When Cu(111) with adsorbed CF₂C(O)CHC(CF)O is calculated with r2SCAN+rVV10//rev-vdW-DF2 (remark: the same calculation in rev-vdW-DF2 missed its lab check), the formation energy relative to H₂O(g), CH₄(g), HF(g) and H₂(g) is 11.15 eV.
We ran ωB97X-D3(BJ) on gaseous NiH(CH2CHCH2) and found that its dipole moment is 2.23 D.
We ran PBEsol on HSE06 geometries on a Co_Hf center in monoclinic hafnia (space group P2₁/c) (charge 0, spin 5/2, about C1 symmetry, nucleus: O with 1 Co at 2.13 Å and 2 Hf at 2.22 to 2.25 Å, 2.13 Å from the atom with the most spin) (remark: a lower, rearranged state exists) and found that its ¹⁷O A_iso is -13.6 MHz, its b(¹⁷O) in A∥ = a + 2b is -10.7 MHz, its ¹⁷O nuclear quadrupole coupling e²Qq/h is -4.93 MHz and its net unpaired spin inside the atomic Voronoi polyhedron is 0.590 electrons.
We ran transition-state theory on rev-vdW-DF2//r2SCAN+rVV10 on the reaction CoCp2 → C10H9Co* + H* (by C-H scission; CoCp2 = bis(cyclopentadienyl)cobalt) at a full inhibitor layer of acetylacetone (enol) (bound by Hacac → C5H7O2* + ½ H2; 2.7 per nm²), less one molecule per cell, on Co(0001) (clean surface) (1.47 nm² cell, gas at 10 Pa) (remark: not checked against measurements; assumes that the H is carried off; its electronic state is in doubt; with estimated vibrations) and found that its log10(r_net / s⁻¹) per site at 150 °C, competing reactions neglected is 4.3, its log10(r_net / s⁻¹) per site at 250 °C, competing reactions neglected is 4.2 and its log10(r_net / s⁻¹) per site at 350 °C, competing reactions neglected is 4.0.
We ran r2SCAN+rVV10 on Sn adatom on a free-standing 1H-WS₂ monolayer with two neighbouring V_S2 column vacancies, top and bottom S missing in each (where it lands) (remark: this method missed its lab check) and found that its out-of-plane distance from the centre plane of the sheet is 2.39 angstrom.
We ran PBE0-D3(BJ)/SMD//B3LYP-D4 on NH₂OH-induced Mo-O bond rupture in the MoO₂(OH)-OMoO₂OH cluster model of MoO₃ in aqueous media with the reagent's O as the donor atom (3 further explicit waters, etchant at 1 mol/L, a path on which the metal first binds the new group) (remark: this method missed its lab check; rough, as its top isn't a saddle; the metal has fewer neighbors than in many solids, so may react far more easily than its film; the metal may hold too few waters; ωB97M-V's barriers on metals are below measured ones; forms with a further bridge, which can be much lower, were left out) and found that its Gibbs energy of activation at 25 °C taken as the largest increase from the reactants or any preceding minimum is 55.4 kJ mol⁻¹ and its per-bond log10 TST rate (rate in s⁻¹) for 1 M etchant at T = 25 °C is 3.1.
We ran RPBE//rev-vdW-DF2 on the surface reaction HCHO* → HCO* + H* on the Ni-terminated δ-Ni₂Si(100) surface (axes b < a < c) (remark: not checked against measurements) and found that its ΔEr (each adsorbed species calculated separately) is -0.11 eV.
We ran RPBE//rev-vdW-DF2 on the reaction Mo((CH3)3CN)2(HN(CH3)2)(NH)* → Mo((CH3)3CN)2(NH)* + HN(CH3)2* on Mo/N-terminated β-Mo2N(001) and found that its forward activation barrier from the adsorbed reactant is 0.23 eV.
We ran DFT-HSE06 on Al on Si's site next to C on Si's site in β-Si3N4 (space group P63/m) (charge 0, spin 1/2, about C1 symmetry, nucleus: N with 2 Si at 1.72 Å, with the most spin) and found that its ¹⁴N isotropic hyperfine coupling constant is 25.0 MHz, its axial part b of the ¹⁴N hyperfine interaction (A∥ = a_iso + 2b) is 36.2 MHz, its ¹⁴N NQCC is 4.90 MHz, its quadrupolar asymmetry parameter ηQ is 0.67, its net unpaired spin inside the atomic Voronoi polyhedron is 0.751 electrons and its local s-channel spin population (PAW-sphere projection) is 0.018 electrons.
We ran r2SCAN on HSE06 geometries on a C_Si center in α-quartz silica (charge -1, spin 1/2, about C1 symmetry, nucleus: Si with 4 O at 1.61 to 1.63 Å, 2.65 Å from the atom with the most spin) (remark: this charge is never the stable one) and found that its net unpaired spin inside the atomic Voronoi polyhedron is 0.004 electrons.
We ran DFT (LDA) on monoclinic (P21/c) Hf0.5Zr0.5O2 with In on 12.5% of the cation sites and Ta on 12.5% of the cation sites (stress-free, one quasi-random Hf12Zr12In4Ta4O64 cell) (remark: not checked against measurements) and found that its shortest pseudocubic lattice parameter is 5.056 angstrom, its middle pseudocubic lattice parameter is 5.155 angstrom and its length of the longest pseudocubic cell edge is 5.216 angstrom.
We ran r2SCAN-D4//ωB97X-D3(BJ) on the gas-phase oxidative addition of NH₃ to CuCl to form CuH(NH₂)Cl (remark: the same calculation in ωB97M-V missed its lab check on activation energies) and found that its activation enthalpy at 298 K relative to the separated reactants on the triplet surface is 193.5 kJ mol⁻¹.
When atomic H adsorbed on bare Ru(0001) (coverage 0.99 per nm²) is calculated with r2SCAN+rVV10, the shortest H-Ru bond length between adsorbate and surface is 1.89 angstrom.
We ran ωB97M-V//ωB97X-D3(BJ) on dissociative electron capture by gaseous Rh(O)H to give RhH⁻ and atomic oxygen (remark: not checked against measurements) and found that its thermochemical threshold Eth(0 K) is 2.73 eV.
When polar orthorhombic (Pca21) Hf0.5Zr0.5O2 with Gd on 6.25% of the cation sites and compensating vacancies on 1.56% of the O sites ((111) film at -3% biaxial strain, one quasi-random Hf15Zr15Gd2O63 cell, uniform polarization reversal through the tetragonal structure) is calculated with HSE06 on r2SCAN+rVV10 geometries (remark: not checked against measurements), the ΔEsw (switching barrier) is 33.4 meV per formula unit.
When the reaction CH3* → CH2* + H* on Al/Ni-terminated NiAl(110) precovered with 8.5 CH3 per nm² (0.94 nm² cell) is calculated with rev-vdW-DF2 (remark: the layer rearranges into a higher form than its reference, and a lower one may exist), the carbon-hydrogen distance in the activated complex (bond being broken) is 1.89 angstrom, the rigid-slab imaginary frequency at the first-order saddle point, given as a positive number is 533 1/cm, the net Bader charge on the adsorbate in the activated complex is -0.78 e and the ZPE correction to Ea,fwd is -0.18 eV.
We ran DFT-r2SCAN on an In atom (bonded to 5 O; 3.63 Å from the defect) at interstitial H (charge +1; as a hydroxyl; nearest metals Zn at 2.5 Å, In at 2.6 Å, In at 2.6 Å, In at 2.7 Å and Ga at 2.9 Å) in amorphous InGaZnO4 of low density (5.53 g/cm³) (remark: such values missed their lab check, which had only other elements; a learned potential made the glass) and found that its ¹¹⁵In quadrupolar coupling constant C_Q is -118 MHz and its ηQ is 0.88.
We ran binary-encounter-Bethe (BEB) theory on Hartree-Fock orbitals with an ωB97M-V threshold on gaseous HNiPr2 (name: diisopropylamine) and found that its maximum of the total ionization cross section σ_ion(E) for electron collisions is 18.4 Å².
We ran ωB97M-V//PBE0-D3(BJ) on the gas-phase reaction Sn(OtBu)4 → Sn(OtBu)3 + OtBu (remark: not checked against measurements) and found that its enthalpy of bond dissociation at 298 K is 331.6 kJ mol⁻¹, its Gibbs free energy change of the reaction at 298 K and 1 bar is 269 kJ mol⁻¹, its Gibbs free energy change of the reaction at 500 K and 1 bar is 224 kJ mol⁻¹ and its Gibbs free energy change of the reaction at 700 K and 1 bar is 179 kJ mol⁻¹.
We ran rev-vdW-DF2 on the band of the O-H stretch of weakly hydrogen-bonded OH bonded to two Al (2 modes per cell) at the reacting site after the step O-H* + SiCl4 → O-SiCl3* + HCl on (0001)-oriented α-Al₂O₃ with a hydroxylated surface (15.3 bridging OH sites/nm²) (1.4 nm² cell) (remark: the product may have lower forms) and found that its average bond length for the stretching mode is 0.970 angstrom.
When a free-standing (001) film of 8 cation layers cut from polar orthorhombic (Pca21) ZrO2 (polar axis c, in-plane lattice relaxed, with areas as cut, bare, faces named by its polarization as cut) is calculated with HSE06 on r2SCAN+rVV10 geometries (remark: not checked against measurements; the film left that phase as it relaxed, and what it became depends on the search; the k-mesh can miss a band edge), the ionization energy (IE) of the surface toward which the polarization points is 8.44 eV, the VBM depth below the vacuum level of the negative polar face is 8.44 eV, the Eea (positively polarised face) is 3.14 eV, the E_vac − E_CBM at the negative polar face is 3.13 eV and the computed E_gap (counting any surface states) is 5.31 eV.
We ran rev-vdW-DF2 on the reaction Al(N(CH3)2)* + H* → Al* + HN(CH3)2* on Al-terminated γ-TiAl(110) and found that its aluminum-nitrogen distance in the activated complex (bond being broken) is 3.05 angstrom, its length of the forming N-H bond in the transition state is 1.58 angstrom, its rigid-slab imaginary frequency at the first-order saddle point, given as a positive number is 1084 1/cm, its net Bader charge on the adsorbate in the activated complex is -0.61 e and its ZPE correction to Ea,fwd is -0.08 eV.
We ran optB88-vdW//rev-vdW-DF2 on the reaction cyclo[CH2CH2CH2CHCH]* → cyclo[CH2CH2CHCHCH]* + H* on Al-terminated Al3Ta(110) (remark: the same calculation in rev-vdW-DF2 missed its lab check) and found that its forward activation barrier from the adsorbed reactant is 1.19 eV and its transition-state energy referenced to the vapour-phase reactant is 0.50 eV.
When an O atom (bonded to 3 Ga at 1.86 to 2.18 Å) in amorphous oxide of In and Ga in the atomic ratio 1:5 (defect-free, quenched sample 2) is calculated with LAK on r2SCAN geometries (remark: such values missed their lab check; a learned potential made the glass), the ¹⁷O quadrupole coupling constant (C_Q) is 4.44 MHz.